acetic acid adsorbed on Si(100)-(2×1), with one Br on each dimer atom, coverage 0.85 per nm², intact / ωB97M-V//r2SCAN+rVV10 (remark: not checked against measurements) / adsorption energy (negative if bound) -0.32 eV
AlCl3 adsorbed on the Cl-precovered (5.9 nm⁻²), Al/Rh-terminated RhAl(110) surface, lateral cell area: 1.01 nm² / rev-vdW-DF2 (remark: this method missed its lab check on clean surfaces; an adsorbed state may be short-lived) / adsorption energy (negative if bound) -1.07 eV